DFT results

r2SCAN + a wind-force scattering model run on Al3Ni (space group No. 62), jump of one matrix aluminum atom into an adjacent vacant aluminum site, migration between crystallographically equivalent aluminum sites (8d) 2.72 Å apart, Δr = (-0.34, 0.11, 0.27) in reduced coordinates (remark: this method missed its lab check; its sign is often wrong in transition metals) finished: electromigration wind-force coefficient K, Z*_wind × ρ, with j parallel to the jump vector (negative = force in the direction of electron flow) = -116 micro-ohm cm, electron-wind coefficient K = Z*_wind ρ for current along a (negative for a push along the electron flow) = -132 micro-ohm cm, electron-wind coefficient K = Z*_wind ρ for current along c (negative for a push along the electron flow) = -101 micro-ohm cm
r2SCAN-D4//ωB97X-D3(BJ) run on gas-phase dissociative ionization e⁻ + ZnMe2(NMe3) → ZnMe2 + NMe3⁺ + 2 e⁻ (remark: not checked against measurements) finished: thermodynamic threshold energy at 0 K = 7.87 eV